Computed values

r²SCAN-D4//ωB97X-D3(BJ) run on gas-phase dissociative ionization e⁻ + Ir(acac)(CO)2 → Ir(CO)2 + acac⁺ (rearranged) + 2 e⁻, acac: acetylacetonato (remark: not checked against measurements) finished: thermochemical reaction threshold ΔE(0 K) = 13.12 eV
rev-vdW-DF2//r²SCAN+rVV10 run on hexafluorobutadiene adsorbed on Si(100)-(2×1), with one NH2 and one H on each dimer, and every NH2 on the same side of the row, coverage 0.85 per nm², reacted: C4H4N2F6 (with H4N2 from the surface, on Si) (remark: not checked against measurements; other products may be lower) finished: reactive adsorption energy from the gas (negative if exothermic) = -1.14 eV
HSE06-D3(BJ)//r²SCAN+rVV10 run on a-Ta₂O₅ (4.7 OH/nm²), MoO2Cl2 adsorbed on a full inhibitor layer of trimethoxy(propyl)silane (bound by Si(nPr)(OMe)3 + H* → SiC5H13O2* + CH4O; 1.6 per nm²), less one molecule per cell,, lateral cell area: 1.27 nm² (remark: not checked against measurements; one patch of a glass that a learned potential made; the slab has a lower form) finished: molecular adsorption energy, E(surface + molecule) − E(surface) − E(molecule) = -1.31 eV
RPBE ΔSCF on r²SCAN+rVV10 geometries run on clean (111) surface of iridium, surface Ir atom (bonded to 9 Ir, and to Cl of the adsorbate; level with the adsorbate-free surface's top heavy atom; one of 3 alike) beside the adsorbed product of the step AlCl3 → AlCl2* + Cl*, coverage 0.98 × 10¹⁴ cm⁻² (remark: its lab check passed, but had no case like this; the product may have lower forms) finished: Ir 4f7/2 BE (vs. E_F, one-point calibration to experiment) = 60.43 eV, E_B(Ir 4f7/2) − E_B(substrate Ir 4f7/2) = -0.38 eV
ωB97M-V//ωB97X-D3(BJ) run on gas-phase electron-impact dissociative ionization CrOF + e⁻ → F⁺ + CrO + 2e⁻ (remark: not checked against measurements) finished: thermochemical reaction threshold ΔE(0 K) = 23.02 eV
LAK on r²SCAN geometries run on amorphous InGaZnO₄ quenched at 3 K/ps, O atom (bonded to 2 Ga and 1 Zn at 1.83 to 1.90 Å), quenched structure 5, no defects (remark: such values missed their lab check; a learned potential made the glass) finished: oxygen-17 quadrupolar coupling C_Q = 4.58 MHz
r2SCAN meta-GGA run on cubic Mo in Im3̄m, cubic, freestanding 2.9-nm-thick (110)-oriented thin film, slab of 13 atomic layers, ordered N adlayer (7.1 atoms/nm²) on the top surface, 300 K, transport along [11̄1̄] (remark: not checked against measurements) finished: G_ball/W (ΔE_F = -0.2 eV) = 36.4 G₀/nm, G_ball/W (ΔE_F = -0.1 eV) = 37.3 G₀/nm, G_ball/W (ΔE_F = +0.1 eV) = 36.1 G₀/nm, G_ball/W (ΔE_F = +0.2 eV) = 39.7 G₀/nm
PBE0-D3(BJ) run on gaseous HfF3Cl finished: permanent electric dipole moment = 0.04 D, highest occupied molecular orbital eigenvalue, ε_HOMO = -10.06 eV, calculated H-L gap = 9.00 eV, ZPE = 18.9 kJ mol⁻¹, S°(298 K) = 350 J/(mol K), wavenumber of the strongest IR-active mode in the harmonic approximation = 665 cm^-1